DFT results

Formula  Space group  System  Method  Remark  Result
Ru6BSi2  P-62m  -  SOGGA  -  DOS within ~0.2 eV of EF 0.747 states/eV per atom
IrRu5  Cmmm  pressurized to 9 GPa  MACE-MPA-0 (machine-learned potential)  -  average volume per atom 14 Å³/atom
HgInTeI  P3m1  -  MGGAC  -  electron effective mass m* 0.20 m₀
CHN5O3  Cc  ε_[001] = -2.4%, uniaxial  HSE06+D3  -  theoretical energy gap 4.8 eV
MnFe2Pt2Ni5  P4mm  -  WC  -  theoretical energy gap 0.0 eV
CrAl2  Pnma  spins ferromagnetic  r²SCAN  -  formation energy -0.1 eV per atom
HfPd  P4/nmm  -3% equibiaxial strain in (110)  r²SCAN  -  average volume per atom 17 Å³/atom
GaAl2N2As  P3m1  +1.5% equibiaxial strain in (10-10)  GGA-PBEsol  -  DOS within ~0.4 eV of EF 0.165 states/eV per atom; E_strain 4.946 meV per atom; ⟨σ∥⟩ (tension positive) 3.656 GPa
Co8Pt  I4/mmm  ε_[110] = -0.5%, uniaxial  r²SCAN  -  net spin moment 1.7 Bohr magnetons per atom
CuCoPtPd  Pmmm  -  PBEsol+SOC  -  net spin moment 0.6 Bohr magnetons per atom
HfTiSi2O8  I-4m2  -  GGA-PBEsol  without LO-TO splitting  highest phonon wavenumber at q = 0 (without LO–TO splitting) 1055 cm-1
Li3YAs2  P-3m1  same cell size and shape as Li3AcAs2  r²SCAN  doubtful  average nearest-neighbor distance ⟨dNN⟩ 2.754 Å
CrPS3  C2/m  -  rev-vdW-DF2  -  average volume per atom 18 Å³/atom
Ga4BAs4Sb  R3m  -  MACE-MPA-0 (machine-learned potential)  without LO-TO splitting  highest phonon wavenumber at q = 0 (without LO–TO splitting) 446 cm-1
MnPd4Cu  P-1  -  HSE12s  -  theoretical energy gap 0.0 eV
MgCd3Se4  P21/m  -  r²SCAN  -  formation energy -0.8 eV per atom